According to r²SCAN ΔSCF on r²SCAN+rVV10 geometries, a C atom (bonded to 2 H and C, and to Hf of the surface) of intact adsorbed C2H4 on monoclinic HfO2 with a fluorinated (001) face carrying bridging fluorine at an areal density of 7.6 nm⁻² (at a coverage of 0.95/nm²) (remark: not checked against measurements; one of several forms of this termination; the surface is metastable, as it has a lower form) has a C 1s core-electron binding energy shift (ΔCEBE) relative to C bound to 2 H and C in an isolated C2H4 molecule of -0.28 eV, an initial-state contribution to the C 1s core-level shift relative to C bonded to 2 H and C in gas-phase C2H4 of 1.17 eV and a final-state contribution to the C 1s core-level shift relative to C bonded to 2 H and C in gas-phase C2H4 of -1.45 eV.